DFT results

At the transition-state theory on r2SCAN+rVV10 level, the reaction [C5H9O2]* + MoCl5 → Cl* + [C5H9O2]MoCl4 at a full inhibitor layer of pivalic acid (bound by tBuCOOH + OH* → C5H9O2* + H2O; 2.8 per nm²), less one molecule per cell, on a-SiO2 (4.1 OH/nm²) (1.45 nm² cell, gas at 10 Pa) (remark: not checked against measurements; a higher saddle may lie on the way; an unconfirmed saddle; one patch of a glass that a learned potential made; the slab has a lower form; with estimated vibrations) shows a log10 of the pre-exponential factor for the reaction from the adsorbed state in s⁻¹ at 400 °C of 13.2 and a log10 of the rate constant from the adsorbed state in s⁻¹ at 400 °C of -4.7.

At the r²SCAN level, a Zn atom (neighbours O at 1.96, 2.01, 2.04 and 2.21 Å; H at 1.66 Å; nearest metal Ga at 2.91 Å; 1.66 Å from the defect) at interstitial H (charge 0; as H on metal; nearest metals Zn at 1.7 Å, Ga at 2.4 Å, In at 2.7 Å, Zn at 2.8 Å and Ga at 2.9 Å) in amorphous InGaZnO4 (remark: a learned potential made the glass; the structure isn't a minimum in HSE06; the isotropic part lacks core polarization; this form is never the stable one in HSE06) shows an isotropic part of the ⁶⁷Zn hyperfine interaction of 11.3 MHz, a principal ⁶⁷Zn hyperfine coupling constant of smallest magnitude of -10.4 MHz, an intermediate-magnitude principal value of the ⁶⁷Zn hyperfine tensor of 13.8 MHz and a zinc-67 principal hyperfine parameter A of largest magnitude of 30.4 MHz.

According to RPBE on r2SCAN geometries, one impact of a neutral 35 eV Ar atom on fluorinated monoclinic HfO2(-111) with 18.3 × 10¹⁴ F atoms/cm² (incident along the normal, on a line that passes 1.14 Å from F 1.0 Å above the top and 1.30 Å from Hf 0.5 Å below the top, slab at 0 K, at the moment of the greatest force on the projectile) (remark: not checked against measurements; one trajectory, not a mean) has a potential energy referenced to the undisturbed surface and a distant projectile of 7.91 eV.

At the r2SCAN+rVV10 level, a surface Ru atom (bonded to H and 9 Ru, and to C of the adsorbate; 0.1 Å above the adsorbate-free surface's top heavy atom; one of 3 alike) beside reacted Ru(EtCp)2 (split into C14H16Ru (on Ru) and 2 × H (on Ru)) on bare Ru(0001) (coverage 0.99 per nm²) (remark: other products may be lower) shows a Ru–H bond length of 1.88 Å, a minimum Ru–Ru bond length of 2.62 Å, a maximum bond distance r_max(Ru–Ru) of 2.75 Å and a d(Ru–C_ads) of 2.08 Å.

At the r2SCAN+rVV10 level, an inhibitor layer of aniline (bound by aniline → C6H6N* + H*, opening a bond of the surface) on Si(100)-(2×1):OH,H (one pair per dimer, OH confined to one side of the dimer row) (1.18 nm² cell, 0.8 molecules per nm²) (remark: this layer may not form) shows an absolute energy of the slab's highest occupied level (vs. vacuum) of -4.75 eV and a slab CBM position on the absolute (vacuum) energy scale of -3.16 eV.